Compound, Symmetry, System, Functional, Result
Pa₂SrN₄, Cmcm, -, r²SCAN, electron effective mass along a 0.99 m0; effective mass of electrons along the crystallographic c axis 1.4 m0; electron effective mass along b 1.6 m0
SrNiCuAl5, Imm2, -, r²SCAN, reflectance (λ = 450 nm) 58 %; reflectance (λ = 550 nm) 59 %; reflectance (λ = 633 nm) 54 %; reflectance (λ = 650 nm) 54 %
VN3S2Cl2, P-1, -, r2SCAN+rVV10, single-crystal elastic constant C11 51.0 GPa; single-crystal elastic constant C12 11.6 GPa; single-crystal elastic constant C13 6.2 GPa; single-crystal elastic constant C22 24.5 GPa; single-crystal elastic constant C23 9.0 GPa; single-crystal elastic constant C33 35.2 GPa
GdNpSe4, Imm2, -, r2SCAN+rVV10, average volume per atom 24.9 Å3/atom
N₂H₁₀In₂B₂P₄O₁₈, P1̄, -, r²SCAN, ΔE_hull 0.0 meV atom⁻¹; cohesion energy 4.81 eV/atom; crystal density 3.11 g/cm³
Sc₃As, Pnma, -, r²SCAN, nearest-neighbour Sc–As distance 2.73 Å
Au₃CuLa₂Ge₄, P4̄m2, -, r²SCAN, formation energy -0.62 eV/atom
Bi₂EuO₄At, P4/mmm, -, HSE06, calculated minimum vertical gap between the valence and conduction bands 1.51 eV
PdNi₉V₂, P4/mmm, -, r²SCAN, bulk modulus B0 224 GPa
Sc4Ni2RhIn, R-3m, -, r²SCAN, "bare conduction-electron plasma energy Ep 2.34 eV; minimum principal-axis bare plasma energy ħω_p,min 2.28 eV; lowest plasmon energy ħω_pl 13.18 eV; αs (opaque sample) 43 %; daylight transmission at 10 nm thickness 37 %; width of the photon-energy range with hyperbolic dispersion 0.00 eV"
Au₂Y₆TeSe₃, C2/m, -, r2SCAN+rVV10, bandgap calculated with spin–orbit coupling (SOC) 0.00 eV
NaTlAg2Te2, P-3m1, -, r2SCAN shifted to the HSE06 gap+SOC, "refractive index in the long-wavelength limit 3.25; high-frequency relative permittivity 10.6; index of refraction at 589 nm 3.63; long-wavelength birefringence 0.497; double refraction for 589 nm light 0.254; E_onset (direct absorption, α = 1/μm) 0.85 eV"
CrMn6P4, P-6m2, -, r2SCAN+SOC, magnetic anisotropy energy density 0.35 MJ/m³; magnetocrystalline energy 0.043 meV per magnetic atom; anisotropy field Ba 0.56 T; magnetic hardness parameter κ 0.42; BH_max limit 448 kJ/m³; spin contribution to the magnetization 1.57 T
C13H8CuN7S, P21/m, -, HSE06, calculated minimum vertical gap between the valence and conduction bands 1.35 eV; bandgap calculated with spin–orbit coupling (SOC) 1.35 eV
Cu₃OF₅, P1̄, -, r²SCAN, avg. Bader charge (Cu) 1.46 e; avg. Bader charge (O) -0.93 e; avg. Bader charge (F) -0.69 e
Ti₂Sc₂Ge₂C, I4/mmm, -, r²SCAN, CIELAB lightness L* 74; redness (a*) 0.00; b* value 0.00; CIELAB chroma 0.00
RbAgMgSe2, Cmme, -, r2SCAN+rVV10 shifted to the HSE06 gap, refractive index in the long-wavelength limit 2.19; high-frequency relative permittivity 4.81; index of refraction at 589 nm 2.31; long-wavelength birefringence 0.030; double refraction for 589 nm light 0.034; V-number 13
Al₂LaSr₂O₇, I4/mmm, -, r²SCAN, formation energy -3.21 eV/atom
HfNa₄Te₄, I4̄2m, -, r2SCAN+rVV10, valence-band hole effective mass within the ab plane 3.0 m0; hole effective mass along the c axis 5.7 m0
Ti(SO4)2, R3, -, r²SCAN, ΔE_hull 22 meV atom⁻¹; cohesion energy 4.88 eV/atom; crystal density 2.66 g/cm³
Pd₉TiSb₂, P4/mmm, -, r²SCAN, real dielectric function ε1(633 nm) -0.88; imaginary part of the dielectric constant at a wavelength of 633 nm 34
EuBa₅, Cmmm, -, r²SCAN, nearest-neighbour Ba–Eu distance 4.09 Å; shortest Ba–Ba bond length 4.34 Å
Al₂MnCr, P4mm, -, r²SCAN, "ε″ (interband, 3 eV) 21; ε″ (interband, 5 eV) 9.9"
YCr₄Cm₃O₁₂, Pm, -, r2SCAN+U, Vzz(Y) -6.93 ×10²¹ V/m²; asymmetry parameter of the electric field gradient at Y 0.15
Ru₂CaBaSi₂, P4mm, -, r²SCAN, "ε″ (interband, 3 eV) 7.7; ε″ (interband, 5 eV) 6.3"
double perovskite DyBa₂SbO₆, -, Sb-121 Mossbauer data, r²SCAN, Sb IS vs. InSb 8.40 mm/s; Sb Mössbauer quadrupole coupling constant e²qQ 0.00 mm/s
PoCl₆F₂, P1̄, -, HSE06, calculated minimum vertical gap between the valence and conduction bands 1.63 eV; bandgap calculated with spin–orbit coupling (SOC) 1.24 eV; calculated SOC-corrected minimum direct gap 1.25 eV
PbTeO4, C2/c, -, r²SCAN, bulk modulus B0 97 GPa
Ti₃MnS₈, R3̄m, -, r2SCAN+rVV10, ωp 0.25 eV; rms band velocity at the Fermi level 1.94 ×10⁵ m/s; minimum unscreened plasma frequency 0.10 eV; ħω_p (max) 0.29 eV
InIr₅Y₂B₂, P4/mbm, -, r²SCAN, worst-axis resistivity scaling figure of merit ρ0 × λ 55.9 ×10⁻¹⁶ Ω m²
C₁₂H₁₀N₂O₇S₂Zn₂, P1̄, -, HSE06, calculated band gap 3.33 eV
ordered PuBr₀.₅Cl₂.₅, Pm, -, r2SCAN+rVV10 shifted to the HSE06 gap, refractive index in the long-wavelength limit 1.92; high-frequency relative permittivity 3.69; index of refraction at 589 nm 1.96; long-wavelength birefringence 0.041; double refraction for 589 nm light 0.043; V-number 34